{"compound": "Sn(OH)Cl", "space_group": "C2/m", "method": "r²SCAN+rVV10", "field gradient Vzz (Sn) [×10²¹ V/m²]": -17.2, "field gradient's asymmetry (Sn)": 0.28, "field gradient Vzz (O) [×10²¹ V/m²]": 9.86, "field gradient's asymmetry (O)": 0.34, "quadrupole coupling size (O) [MHz]": 6.10, "highest NQR line (O) [MHz]": 1.79}
{"compound": "AgZn4Al5", "space_group": "No. 12", "method": "r2SCAN", "field gradient Vzz (Ag) [×10²¹ V/m²]": -1.27, "field gradient's asymmetry (Ag)": 0.64}
{"compound": "Ba2Am(BO3)2", "space_group": "No. 12", "method": "r2SCAN", "field gradient Vzz (Ba) [×10²¹ V/m²]": 10.6, "field gradient's asymmetry (Ba)": 0.11, "quadrupole coupling size (Ba) [MHz]": 60.2, "highest NQR line (Ba) [MHz]": 30.2, "field gradient Vzz (B) [×10²¹ V/m²]": 2.59, "field gradient's asymmetry (B)": 0.06}
{"compound": "C6H18O6P3RuS6", "space_group": "No. 15", "method": "r²SCAN+rVV10", "field gradient Vzz (Ru) [×10²¹ V/m²]": -16.9, "field gradient's asymmetry (Ru)": 0.03, "quadrupole coupling size (Ru) [MHz]": 188, "highest NQR line (Ru) [MHz]": 56.3}
{"compound": "A15 Nb3Sb", "method": "r2SCAN", "field gradient Vzz (Nb) [×10²¹ V/m²]": 1.91, "field gradient's asymmetry (Nb)": 0.00, "quadrupole coupling size (Nb) [MHz]": 14.8, "highest NQR line (Nb) [MHz]": 2.46, "field gradient Vzz (Sb) [×10²¹ V/m²]": 0.00}
{"compound": "KBaHg4", "space_group": "Imm2", "method": "r2SCAN", "field gradient Vzz (K) [×10²¹ V/m²]": 0.94, "field gradient's asymmetry (K)": 0.16, "quadrupole coupling size (K) [MHz]": 1.36, "highest NQR line (K) [MHz]": 0.685, "field gradient Vzz (Ba) [×10²¹ V/m²]": -4.66, "field gradient's asymmetry (Ba)": 0.81}
{"compound": "KNa2NiO2", "space_group": "No. 139", "method": "r2SCAN", "field gradient Vzz (O) [×10²¹ V/m²]": -4.28, "field gradient's asymmetry (O)": 0.01, "quadrupole coupling size (O) [MHz]": 2.65, "highest NQR line (O) [MHz]": 0.795}
{"compound": "MnNi7As2", "space_group": "I4/mmm", "method": "r2SCAN", "field gradient Vzz (Mn) [×10²¹ V/m²]": -0.85, "field gradient's asymmetry (Mn)": 0.00, "quadrupole coupling size (Mn) [MHz]": 6.75, "highest NQR line (Mn) [MHz]": 2.03, "field gradient Vzz (As) [×10²¹ V/m²]": 0.18, "field gradient's asymmetry (As)": 0.00}
{"compound": "Rb2SiAs2", "space_group": "Ibam", "method": "r²SCAN+rVV10", "field gradient Vzz (Rb) [×10²¹ V/m²]": 4.28, "field gradient's asymmetry (Rb)": 0.76, "quadrupole coupling size (Rb) [MHz]": 13.8, "highest NQR line (Rb) [MHz]": 7.55, "field gradient Vzz (Si) [×10²¹ V/m²]": 0.33, "field gradient's asymmetry (Si)": 0.28}
{"compound": "YMg9Cu3", "space_group": "No. 12", "method": "r2SCAN", "field gradient Vzz (Y) [×10²¹ V/m²]": -0.88, "field gradient's asymmetry (Y)": 0.28}
{"compound": "GdCrOSe2", "space_group": "No. 12", "method": "r2SCAN", "field gradient Vzz (Gd) [×10²¹ V/m²]": 18.3, "field gradient's asymmetry (Gd)": 0.12, "quadrupole coupling size (Gd) [MHz]": 563, "highest NQR line (Gd) [MHz]": 282, "field gradient Vzz (O) [×10²¹ V/m²]": 3.33, "field gradient's asymmetry (O)": 0.03}
{"compound": "C9H8N2O2S", "space_group": "P21", "method": "r²SCAN+rVV10", "field gradient Vzz (S) [×10²¹ V/m²]": 21.0, "field gradient's asymmetry (S)": 0.67, "quadrupole coupling size (S) [MHz]": 35.3, "highest NQR line (S) [MHz]": 18.9}